Calculations on NbPtSe₃Te (space group #8) with HSE06+D3(BJ) yield a density of states N(E) averaged over approximately EF ± 0.2 eV of 0.390 states/eV per atom.
With LAK, we obtain for CuInPdTi (space group #216) a formation energy from the elements of -0.3 eV per atom.
Calculations on Mo₃Ti (space group #225) with EAM (force field) yield a B0 of 209 GPa.
Calculations on Co₃Ni₄Pd (space group #8) with EAM (force field) yield a Voigt–Reuss–Hill shear modulus of 64.67 GPa, an E_Hill of 172.4 GPa, a Voigt-Reuss-Hill Poisson ratio ν_VRH of 0.333, a polycrystalline P-wave velocity of 5.280 km/s, an isotropic aggregate VS of 2.640 km/s and a Debye temperature (elastic) of 389.6 K.
Calculations on GeSbScSe₄ (space group #160) (biaxially strained by +0.8% in the (0001) plane) with DFT-LDA yield a density of states N(E) averaged over approximately EF ± 0.2 eV of 0.082 states/eV per atom, a ΔE vs. the undeformed cell of 0.848 meV atom⁻¹ and an avg. in-plane stress (+ = tension) of 0.812 GPa.
Calculations on Ag₄Ba₃La (space group #123) with r2SCAN meta-GGA yield a density of states N(E) averaged over approximately EF ± 0.2 eV of 0.928 states/eV per atom.
Calculations on SrSiVSbO8 (space group P3) with LDA+U yield a computed smallest direct gap of 2.800 eV.
Calculations on HfZrSi4C6 (space group Cm) (+2% biaxial strain in the (001) plane, other dimensions held) with GGA-PBEsol yield a computed smallest direct gap of 0.434 eV.